compound; space group; method; result; experiment
Na2TlSb; Fm-3m; r2SCAN shifted to the HSE06 gap with spin–orbit coupling; "zero-frequency electronic refractive index 6.08; ε∞ 36.9; optical constant n at 589 nm 2.32; direct absorption edge (α = 1 μm⁻¹) 0.43 eV; theoretical absorption onset energy minus bandgap 0.10 eV; direct absorption edge (α = 10 μm⁻¹) 0.77 eV"; -
Rb7O2BrCl2; Imm2; r2SCAN+rVV10 shifted to the HSE06 gap; "zero-frequency electronic refractive index 1.63; ε∞ 2.64; optical constant n at 589 nm 1.71; birefringence in the long-wavelength limit 0.019; 589 nm birefringence 0.035; direct absorption edge (α = 1 μm⁻¹) 2.30 eV"; -
SrIn2S4; Cmcm; r2SCAN shifted to the HSE06 gap; "zero-frequency electronic refractive index 2.61; ε∞ 6.80; optical constant n at 589 nm 2.96; birefringence in the long-wavelength limit 0.067; 589 nm birefringence 0.176; direct absorption edge (α = 1 μm⁻¹) 1.99 eV"; -
Ruddlesden-Popper Ba3Zr2S7; I4/mmm; r2SCAN+rVV10 shifted to the HSE06 gap; "zero-frequency electronic refractive index 2.63; ε∞ 6.92; optical constant n at 589 nm 3.07; birefringence in the long-wavelength limit 0.013; 589 nm birefringence 0.075; direct absorption edge (α = 1 μm⁻¹) 1.65 eV"; -
Li4Sm3DyTe8; R-3m; r2SCAN+rVV10 shifted to the HSE06 gap; "zero-frequency electronic refractive index 2.80; ε∞ 7.85; optical constant n at 589 nm 3.26; birefringence in the long-wavelength limit 0.130; 589 nm birefringence 0.268; direct absorption edge (α = 1 μm⁻¹) 2.64 eV"; -
purpurite (MnPO4); -; r2SCAN+U shifted to the HSE06 gap; "zero-frequency electronic refractive index 1.87; ε∞ 3.51; optical constant n at 589 nm 1.94; birefringence in the long-wavelength limit 0.120; 589 nm birefringence 0.146; νd 13"; refractive index 1.85 (purpurite, single crystal, at 589 nm, least principal value), size of the birefringence 0.07 (purpurite, at 589 nm)
Cs2H2As2O7; C2/c; r2SCAN shifted to the HSE06 gap; "zero-frequency electronic refractive index 1.61; ε∞ 2.61; optical constant n at 589 nm 1.63; birefringence in the long-wavelength limit 0.052; 589 nm birefringence 0.054; νd 56"; -
Gd4Ga2O9; P21/c; r2SCAN shifted to the HSE06 gap; "zero-frequency electronic refractive index 1.90; ε∞ 3.62; optical constant n at 589 nm 1.93; birefringence in the long-wavelength limit 0.023; 589 nm birefringence 0.025; νd 42"; -